First-principles data

orthorhombic Ca1 F1 H1 O1 in Pmn2₁, no. 31 by the Bethe-Salpeter equation (on r²SCAN's bands) => total oscillator strength f_tot of the first bright exciton 2.19 per nm³, first bright exciton's oscillator strength in its most strongly absorbed polarisation 6.6 per nm³, Bethe-Salpeter binding energy Eb of the first singlet exciton 1.290 eV, energy of the first bright exciton relative to the lowest singlet exciton 0.000 meV
Ba2LuNbO6 in Fm-3m by the Bethe-Salpeter equation (on r²SCAN's bands) => total oscillator strength f_tot of the first bright exciton 2.85 per nm³, ΔEST 163.9 meV, Bethe-Salpeter binding energy Eb of the first singlet exciton 0.738 eV, energy of the first bright exciton relative to the lowest singlet exciton 218 meV
cubic rubidium sulphide by the Bethe-Salpeter equation (on r²SCAN's bands) => total oscillator strength f_tot of the first bright exciton 2.70 per nm³, ΔEST 131.1 meV, first bright exciton's oscillator strength in its most strongly absorbed polarisation 2.7 per nm³, Bethe-Salpeter binding energy Eb of the first singlet exciton 0.646 eV, energy of the first bright exciton relative to the lowest singlet exciton 0.000 meV
monoclinic Au1 O8 Rb1 Se2 in C2/m, no. 12 by the Bethe-Salpeter equation (on r²SCAN's bands) => total oscillator strength f_tot of the first bright exciton 0.13 per nm³, ΔEST 353.3 meV, first bright exciton's oscillator strength in its most strongly absorbed polarisation 0.4 per nm³, Bethe-Salpeter binding energy Eb of the first singlet exciton 1.782 eV, energy of the first bright exciton relative to the lowest singlet exciton 1200 meV
rhombohedral potassium strontium beryllium hydride (K₂SrBe₂H₈) in R-3m, no. 166 by the Bethe-Salpeter equation (on r²SCAN's bands) => total oscillator strength f_tot of the first bright exciton 7.36 per nm³, ΔEST 298.9 meV, first bright exciton's oscillator strength in its most strongly absorbed polarisation 11.0 per nm³, Bethe-Salpeter binding energy Eb of the first singlet exciton 1.193 eV, energy of the first bright exciton relative to the lowest singlet exciton 0.000 meV
Ba3SrTa2O9 in P63/m by the Bethe-Salpeter equation (on r²SCAN's bands) => total oscillator strength f_tot of the first bright exciton 0.16 per nm³, ΔEST 105.7 meV, first bright exciton's oscillator strength in its most strongly absorbed polarisation 0.2 per nm³, Bethe-Salpeter binding energy Eb of the first singlet exciton 1.347 eV, energy of the first bright exciton relative to the lowest singlet exciton 259 meV, energy difference ΔE between the first non-dark singlet state and the lowest singlet state 259 meV
KNaGa2H8 in R-3m by the Bethe-Salpeter equation (on r²SCAN's bands) => total oscillator strength f_tot of the first bright exciton 11.82 per nm³, ΔEST 473.9 meV, first bright exciton's oscillator strength in its most strongly absorbed polarisation 17.7 per nm³, Bethe-Salpeter binding energy Eb of the first singlet exciton 0.896 eV, energy of the first bright exciton relative to the lowest singlet exciton 153 meV, energy difference ΔE between the first non-dark singlet state and the lowest singlet state 153 meV
monoclinic As1 Cl1 Se1 in P2₁/c, no. 14 by the Bethe-Salpeter equation (on r²SCAN's bands) => total oscillator strength f_tot of the first bright exciton 0.22 per nm³, ΔEST 186.2 meV, first bright exciton's oscillator strength in its most strongly absorbed polarisation 0.7 per nm³, Bethe-Salpeter binding energy Eb of the first singlet exciton 0.406 eV, energy of the first bright exciton relative to the lowest singlet exciton 0.000 meV
GaAlCl4 in Pnna by the Bethe-Salpeter equation (on r²SCAN's bands) => total oscillator strength f_tot of the first bright exciton 4.39 per nm³, ΔEST 1057.0 meV, first bright exciton's oscillator strength in its most strongly absorbed polarisation 13.2 per nm³, Bethe-Salpeter binding energy Eb of the first singlet exciton 1.060 eV, energy of the first bright exciton relative to the lowest singlet exciton 18 meV, energy difference ΔE between the first non-dark singlet state and the lowest singlet state 18 meV
PSCl in P21/c by the Bethe-Salpeter equation (on r²SCAN's bands) => total oscillator strength f_tot of the first bright exciton 1.32 per nm³, ΔEST 366.2 meV, first bright exciton's oscillator strength in its most strongly absorbed polarisation 4.0 per nm³, Bethe-Salpeter binding energy Eb of the first singlet exciton 0.776 eV, energy of the first bright exciton relative to the lowest singlet exciton 97 meV
monoclinic B1 Cl2 H4 K1 Zn1 in P2₁/m, no. 11 by the Bethe-Salpeter equation (on r²SCAN's bands) => total oscillator strength f_tot of the first bright exciton 2.10 per nm³, ΔEST 329.0 meV, first bright exciton's oscillator strength in its most strongly absorbed polarisation 6.3 per nm³, Bethe-Salpeter binding energy Eb of the first singlet exciton 1.397 eV, energy of the first bright exciton relative to the lowest singlet exciton 0.000 meV
alpha-quartz germanium oxide in P3₁21, no. 152 by the Bethe-Salpeter equation (on r²SCAN's bands) => total oscillator strength f_tot of the first bright exciton 0.23 per nm³, ΔEST 262.5 meV, first bright exciton's oscillator strength in its most strongly absorbed polarisation 0.3 per nm³, Bethe-Salpeter binding energy Eb of the first singlet exciton 0.702 eV, energy of the first bright exciton relative to the lowest singlet exciton 0.000 meV
hexagonal As4 Br1 O6 Tl1 in P6/mmm, no. 191 by the Bethe-Salpeter equation (on r²SCAN's bands) => total oscillator strength f_tot of the first bright exciton 6.21 per nm³, ΔEST 493.2 meV, first bright exciton's oscillator strength in its most strongly absorbed polarisation 9.3 per nm³, Bethe-Salpeter binding energy Eb of the first singlet exciton 0.600 eV, energy of the first bright exciton relative to the lowest singlet exciton 0.000 meV
rhombohedral Cs3 O3 Se1 V1 in R3c, no. 161 by the Bethe-Salpeter equation (on r²SCAN's bands) => total oscillator strength f_tot of the first bright exciton 0.42 per nm³, ΔEST 253.4 meV, first bright exciton's oscillator strength in its most strongly absorbed polarisation 1.2 per nm³, Bethe-Salpeter binding energy Eb of the first singlet exciton 2.111 eV, energy of the first bright exciton relative to the lowest singlet 397 meV
monoclinic Br1 P1 Se1 in P2₁/c, no. 14 by the Bethe-Salpeter equation (on r²SCAN's bands) => total oscillator strength f_tot of the first bright exciton 0.51 per nm³, ΔEST 237.6 meV, first bright exciton's oscillator strength in its most strongly absorbed polarisation 1.5 per nm³, Bethe-Salpeter binding energy Eb of the first singlet exciton 0.519 eV, energy of the first bright exciton relative to the lowest singlet exciton 137 meV
tetragonal Cd1 Cl2 Cs2 F2 in I4/mmm, no. 139 by the Bethe-Salpeter equation (on r²SCAN's bands) => total oscillator strength f_tot of the first bright exciton 1.11 per nm³, ΔEST 421.2 meV, first bright exciton's oscillator strength in its most strongly absorbed polarisation 1.7 per nm³, Bethe-Salpeter binding energy Eb of the first singlet exciton 1.058 eV, energy of the first bright exciton relative to the lowest singlet exciton 54 meV, energy difference ΔE between the first non-dark singlet state and the lowest singlet state 54 meV
monoclinic caesium diuranate in C2/m, no. 12 by the Bethe-Salpeter equation (on r²SCAN's bands) => total oscillator strength f_tot of the first bright exciton 0.52 per nm³, ΔEST 640.9 meV, Bethe-Salpeter binding energy Eb of the first singlet exciton 1.287 eV, energy of the first bright exciton relative to the lowest singlet exciton 354 meV
triclinic Cl5 In2 N1 O2 in P1, no. 1 by the Bethe-Salpeter equation (on r²SCAN's bands) => total oscillator strength f_tot of the first bright exciton 0.34 per nm³, ΔEST 820.0 meV, first bright exciton's oscillator strength in its most strongly absorbed polarisation 1.0 per nm³, Bethe-Salpeter binding energy Eb of the first singlet exciton 3.220 eV, energy of the first bright exciton relative to the lowest singlet 2157 meV
rhombohedral B6 Ba2 O12 Pb1 in R-3c, no. 167 by the Bethe-Salpeter equation (on r²SCAN's bands) => total oscillator strength f_tot of the first bright exciton 2.31 per nm³, ΔEST 679.0 meV, first bright exciton's oscillator strength in its most strongly absorbed polarisation 3.5 per nm³, Bethe-Salpeter binding energy Eb of the first singlet exciton 1.119 eV, energy of the first bright exciton relative to the lowest singlet exciton 0.000 meV, energy difference ΔE between the first non-dark singlet state and the lowest singlet state 0.000 meV
hexagonal scandium oxysulphide in P6₃/mmc, no. 194 by the Bethe-Salpeter equation (on r²SCAN's bands) => total oscillator strength f_tot of the first bright exciton 0.99 per nm³, ΔEST 23.7 meV, first bright exciton's oscillator strength in its most strongly absorbed polarisation 1.5 per nm³, Bethe-Salpeter binding energy Eb of the first singlet exciton 0.280 eV, energy of the first bright exciton relative to the lowest singlet 7 meV
orthorhombic B3 H4 N3 Si1 in Pmn2₁, no. 31 by the Bethe-Salpeter equation (on r²SCAN's bands) => total oscillator strength f_tot of the first bright exciton 5.70 per nm³, ΔEST 104.2 meV, first bright exciton's oscillator strength in its most strongly absorbed polarisation 17.1 per nm³, Bethe-Salpeter binding energy Eb of the first singlet exciton 0.965 eV, energy of the first bright exciton relative to the lowest singlet exciton 0.000 meV, energy difference ΔE between the first non-dark singlet state and the lowest singlet state 0.000 meV
brucite (magnesium dihydroxide) by the Bethe-Salpeter equation (on r²SCAN's bands) => total oscillator strength f_tot of the first bright exciton 5.47 per nm³, ΔEST 195.7 meV, first bright exciton's oscillator strength in its most strongly absorbed polarisation 8.2 per nm³, Bethe-Salpeter binding energy Eb of the first singlet exciton 0.906 eV, energy of the first bright exciton relative to the lowest singlet exciton 0.000 meV
trigonal H4 N2 O3 W1 in P3₂21, no. 154 by the Bethe-Salpeter equation (on r²SCAN's bands) => total oscillator strength f_tot of the first bright exciton 0.10 per nm³, ΔEST 255.5 meV, first bright exciton's oscillator strength in its most strongly absorbed polarisation 0.2 per nm³, Bethe-Salpeter binding energy Eb of the first singlet exciton 1.299 eV, energy of the first bright exciton relative to the lowest singlet exciton 340 meV, energy difference ΔE between the first non-dark singlet state and the lowest singlet state 0.000 meV
rhombohedral potassium germanium trichloride in R3c, no. 161 by the Bethe-Salpeter equation (on r²SCAN's bands) => total oscillator strength f_tot of the first bright exciton 5.17 per nm³, ΔEST 653.8 meV, first bright exciton's oscillator strength in its most strongly absorbed polarisation 7.8 per nm³, Bethe-Salpeter binding energy Eb of the first singlet exciton 0.767 eV, energy of the first bright exciton relative to the lowest singlet exciton 0.000 meV, energy difference ΔE between the first non-dark singlet state and the lowest singlet state 0.000 meV
TlIF4 in Immm by the Bethe-Salpeter equation (on r²SCAN's bands) => total oscillator strength f_tot of the first bright exciton 0.21 per nm³, ΔEST 793.1 meV, Bethe-Salpeter binding energy Eb of the first singlet exciton 1.626 eV, energy of the first bright exciton relative to the lowest singlet exciton 1424 meV
rhombohedral O3 Sb1 Tl1 in R-3, no. 148 by the Bethe-Salpeter equation (on r²SCAN's bands) => total oscillator strength f_tot of the first bright exciton 0.54 per nm³, ΔEST 92.8 meV, first bright exciton's oscillator strength in its most strongly absorbed polarisation 1.6 per nm³, Bethe-Salpeter binding energy Eb of the first singlet exciton 0.396 eV, energy of the first bright exciton relative to the lowest singlet exciton 0.000 meV
beta-cuprous aluminum chloride by the Bethe-Salpeter equation (on r²SCAN's bands) => total oscillator strength f_tot of the first bright exciton 0.10 per nm³, ΔEST 311.6 meV, first bright exciton's oscillator strength in its most strongly absorbed polarisation 0.3 per nm³, Bethe-Salpeter binding energy Eb of the first singlet exciton 0.977 eV, energy of the first bright exciton relative to the lowest singlet exciton 22 meV, energy difference ΔE between the first non-dark singlet state and the lowest singlet state 22 meV
H5As3O10 in P-1 by the Bethe-Salpeter equation (on r²SCAN's bands) => total oscillator strength f_tot of the first bright exciton 0.78 per nm³, ΔEST 384.6 meV, first bright exciton's oscillator strength in its most strongly absorbed polarisation 2.4 per nm³, Bethe-Salpeter binding energy Eb of the first singlet exciton 1.202 eV, energy of the first bright exciton relative to the lowest singlet exciton 318 meV, energy difference ΔE between the first non-dark singlet state and the lowest singlet state 318 meV
trigonal lithium cerium chloride (Li₂CeCl₆) in P-31m, no. 162 by the Bethe-Salpeter equation (on r²SCAN's bands) => total oscillator strength f_tot of the first bright exciton 0.23 per nm³, ΔEST 73.4 meV, first bright exciton's oscillator strength in its most strongly absorbed polarisation 0.3 per nm³, Bethe-Salpeter binding energy Eb of the first singlet exciton 1.696 eV, energy of the first bright exciton relative to the lowest singlet exciton 293 meV
orthorhombic lithium metagermanate in Cmc2₁, no. 36 by the Bethe-Salpeter equation (on r²SCAN's bands) => total oscillator strength f_tot of the first bright exciton 0.37 per nm³, ΔEST 293.7 meV, first bright exciton's oscillator strength in its most strongly absorbed polarisation 1.1 per nm³, Bethe-Salpeter binding energy Eb of the first singlet exciton 0.958 eV, energy of the first bright exciton relative to the lowest singlet exciton 0.000 meV, energy difference ΔE between the first non-dark singlet state and the lowest singlet state 0.000 meV
monoclinic CdF₂·2H₂O in C2/m, no. 12 by the Bethe-Salpeter equation (on r²SCAN's bands) => total oscillator strength f_tot of the first bright exciton 0.67 per nm³, ΔEST 199.4 meV, first bright exciton's oscillator strength in its most strongly absorbed polarisation 2.0 per nm³, Bethe-Salpeter binding energy Eb of the first singlet exciton 1.170 eV, energy of the first bright exciton relative to the lowest singlet exciton 0.000 meV, energy difference ΔE between the first non-dark singlet state and the lowest singlet state 0.000 meV
orthorhombic potassium thallium copper chloride (KTlCuCl₃) in Cmcm, no. 63 by the Bethe-Salpeter equation (on r²SCAN's bands) => total oscillator strength f_tot of the first bright exciton 0.36 per nm³, ΔEST 220.4 meV, first bright exciton's oscillator strength in its most strongly absorbed polarisation 1.1 per nm³, Bethe-Salpeter binding energy Eb of the first singlet exciton 0.517 eV, energy of the first bright exciton relative to the lowest singlet exciton 81 meV